DFT results

V4AlC2 (Cmcm)
functional: r²SCAN
number of 3d electrons per vanadium atom in filled states: 3.9
vanadium 3d band centre (filled states only, Fermi level at zero): -2.49 eV
number of 3p electrons per aluminum atom in filled states: 2.4
aluminum 3p band centre (filled states only, Fermi level at zero): -3.03 eV
number of 2p electrons per carbon atom in filled states: 3.3
carbon 2p band centre (filled states only, Fermi level at zero): -4.39 eV

Ba3Pd4Ag2 (C2/m)
functional: r²SCAN
Fermi-level DOS projected onto Ba 5d orbitals (per eV per Ba atom): 0.51
Fermi-level DOS projected onto Pd 4d orbitals (per eV per Pd atom): 0.19
Fermi-level DOS projected onto Ag 4d orbitals (per eV per Ag atom): 0.049

Sr3YAl8 (R3m)
functional: r²SCAN
resistivity × MFP, worst axis: 22.9 ×10⁻¹⁶ Ω m²

RhGaAl (I4mm)
functional: r²SCAN
L* value: 71
a* coordinate in CIELAB color space: 1
colour coordinate b*: -2
C*: 2

VCrMnGa (F-43m)
functional: r²SCAN
saturation magnetisation μ_0M_s: 0.68 T
spin polarization of the density of states at the Fermi level: -11 %

BaAu10Sb (Pmmm)
functional: r²SCAN
L* value: 80
a* coordinate in CIELAB color space: 2
colour coordinate b*: 7
C*: 7

trimagnesium diarsenate (P2_1/c)
functional: r²SCAN
bulk/shear modulus ratio: 1.84
longitudinal sound velocity vL: 6.06 km/s
transverse speed of sound: 3.40 km/s
Debye velocity: 3.79 km/s
Debye temp.: 477 K
minimum lattice thermal conductivity κ_min: 1.3 W m⁻¹ K⁻¹

Ti3Ni2Rh (P2/m)
functional: r²SCAN
unscreened Drude plasma energy: 3.66 eV
minimum principal-axis bare plasma energy ħω_p,min: 3.12 eV
ħω of the lowest plasmon: 14.12 eV
total solar absorptance of an opaque surface: 43 %
VLT (10 nm film): 27 %
width of the hyperbolic region: 0.00 eV

SrNi2BiSb (P2_1/m)
functional: r²SCAN
reflectance dip wavelength: 480 nm
reflectivity at the bottom of the spectral dip: 31 %

Ba2Ga3Al4Si (P-4m2)
functional: r²SCAN
unscreened Drude plasma energy: 4.61 eV
minimum principal-axis bare plasma energy ħω_p,min: 1.67 eV
ħω of the lowest plasmon: 12.19 eV
total solar absorptance of an opaque surface: 40 %
VLT (10 nm film): 14 %
width of the hyperbolic region: 0.20 eV

Ca2Pt4Ge3As (P-4m2)
functional: r²SCAN
Fermi-level DOS projected onto Ca 3d orbitals (per eV per Ca atom): 0.31
Fermi-level DOS projected onto Pt 5d orbitals (per eV per Pt atom): 0.31
Fermi-level DOS projected onto Ge 4s orbitals (per eV per Ge atom): 0.064
Fermi-level DOS projected onto Ge 4p orbitals (per eV per Ge atom): 0.46
Fermi-level DOS projected onto As 4s orbitals (per eV per As atom): 0.042
Fermi-level DOS projected onto As 4p orbitals (per eV per As atom): 0.24

C12H14CuN4O5 (C2)
functional: r2SCAN+rVV10
effective hole mass along a direction tilted 8° from the c axis: 11 m₀

Hg4CdF12 (I4/mmm)
functional: r²SCAN
reflectivity at 450 nm: 4 %
reflectivity at 550 nm: 8 %
reflectivity at 633 nm: 4 %
reflectivity at 650 nm: 4 %

HfPd3Pt4 (Immm)
functional: r²SCAN
interband contribution to ε2 at 0.5 eV: 84
interband contribution to ε2 at 0.75 eV: 67
interband contribution to ε2 at 1 eV: 56
interband contribution to ε2 at 1.25 eV: 41
interband contribution to ε2 at 1.5 eV: 33
interband contribution to ε2 at 2 eV: 27

IrInSn3 (Pmma), 193Ir Mössbauer spectrum
functional: r²SCAN
Ir Mössbauer shift δ (w.r.t. Ir metal): -0.48 mm/s

K2PuO3 (C2/m)
functional: r2SCAN shifted to the HSE06 gap
photon energy at which the direct absorption coefficient reaches 1 μm⁻¹: 2.89 eV
calculated offset of the absorption onset above the band gap: 0.15 eV
photon energy at which the direct absorption coefficient reaches 10 μm⁻¹: 3.10 eV
direct absorption coefficient at 589 nm: 0.00 per μm
photovoltaic efficiency limit of a 0.5 μm film from direct optical transitions: 5.5 %

Y2TaRu5B2 (P4/mbm)
functional: r²SCAN
unscreened Drude plasma energy: 3.76 eV
minimum principal-axis bare plasma energy ħω_p,min: 3.12 eV
ħω of the lowest plasmon: 13.45 eV
total solar absorptance of an opaque surface: 46 %
VLT (10 nm film): 22 %
width of the hyperbolic region: 0.00 eV

Cs2ReO2S2 (C2/c)
functional: r2SCAN+rVV10
EFG tensor eigenvalue Vzz for Cs: 3.75 ×10²¹ V/m²
EFG asymmetry (Cs): 0.73
absolute value of eQV_zz/h at the cesium nucleus: 0.311 MHz
highest nuclear quadrupole resonance frequency of cesium: 0.063 MHz
EFG tensor eigenvalue Vzz for Re: 17.3 ×10²¹ V/m²
EFG asymmetry (Re): 0.44

SrSnGeO5 (C2/c)
functional: r²SCAN
energy above hull (E_hull): 0.0 meV/atom
cohesive energy (E_coh): 5.19 eV per atom
mass per unit volume: 5.50 g/cm^3
formation enthalpy with spin-orbit coupling: -2.295 eV per atom

Zr4GeC2Bi (P-6m2)
functional: r²SCAN
calculated band gap including spin-orbit coupling: 0.00 eV

La4Rh3Cu (Pmm2)
functional: r²SCAN
formation energy from the elements: -0.64 eV per atom

C8H11BF4N6O2 (P-1)
functional: r2SCAN+rVV10
shortest H–N distance: 1.01 angstrom
shortest C–H distance: 1.08 angstrom
shortest C–O distance: 1.24 angstrom
shortest C–N distance: 1.31 angstrom
shortest B–F distance: 1.39 angstrom

BaNiIrSi2 (I-4m2)
functional: r²SCAN
rigidity modulus: 35.7 GPa
Young's modulus E: 92.2 GPa
transverse contraction ratio: 0.29
mass per unit volume: 7.32 g/cm^3
modulus of hydrostatic compression: 71.4 GPa
universal anisotropy factor AU: 1.6

Rb8Tl11 (R-3c)
functional: r²SCAN
nearest-neighbour Tl–Tl distance: 3.09 angstrom
shortest Rb–Tl distance: 3.71 angstrom